r²SCAN+D4 gives intermetallic Ga₇Al₃ (110) (space group C2/m, #12) (11.5 Å thick) a near-Fermi-level density of states (DOS, window half-width ≈ 0.2 eV) of 0.339 states/eV per atom.

HSEsol predicts that the (101) surface of WGe2 (space group I4/mmm) (6.1 Å film) has a near-Fermi-level density of states (DOS, window half-width ≈ 0.2 eV) of 0.527 states/eV per atom.

r2SCAN gives L21 MnRu₂Ga (110) (4.2 Å thick) (remark: not the ground state; doubtful) a near-Fermi-level density of states (DOS, window half-width ≈ 0.2 eV) of 0.641 states/eV per atom, an electron spin polarization in an energy window around E_F of 27.98 % and a maximum atom-resolved spin moment of 4.059 μ_B.

BEEF-vdW predicts that intermetallic YRhBi₂ (100) (space group P4/nmm, #129) (6.8 Å thick) has a near-Fermi-level density of states (DOS, window half-width ≈ 0.2 eV) of 0.445 states/eV per atom.

r²SCAN+D3(BJ) gives a 2D sheet of 1T-TaS₂ (number of layers: 5) a near-Fermi-level density of states (DOS, window half-width ≈ 0.2 eV) of 0.514 states/eV per atom.

PBEsol gives intermetallic Pt₂Au (100) (space group I4/mmm, #139) (8.4 Å thick) a near-Fermi-level density of states (DOS, window half-width ≈ 0.2 eV) of 1.302 states/eV per atom.

r2SCAN predicts that intermetallic TiNb₂Mo₄Al (space group R3̄m, #166) has a near-Fermi-level density of states (DOS, window half-width ≈ 0.2 eV) of 0.900 states/eV per atom.

r2SCAN predicts that intermetallic RuIr₃ (space group R3̄m, #166) has a near-Fermi-level density of states (DOS, window half-width ≈ 0.2 eV) of 0.884 states/eV per atom and an average v_F of 6.697 10⁵ m/s.

r²SCAN-L gives the (101) surface of CaPd2Au4 (space group I4/mmm) (12.7 Å film) (remark: doubtful) a near-Fermi-level density of states (DOS, window half-width ≈ 0.2 eV) of 0.307 states/eV per atom.

r²SCAN+rVV10 predicts that the (101̄0) facet of Sc₃GaO (scandium gallium oxide) (space group P6₃/mmc, #194) (21.0 Å thick) has a near-Fermi-level density of states (DOS, window half-width ≈ 0.2 eV) of 0.959 states/eV per atom.

HSE06 gives In5Sn (space group R32) a near-Fermi-level density of states (DOS, window half-width ≈ 0.2 eV) of 0.441 states/eV per atom.

SG4 gives the (10-11) surface of Ti (space group P6/mmm) (15.9 Å film) a near-Fermi-level density of states (DOS, window half-width ≈ 0.2 eV) of 1.307 states/eV per atom.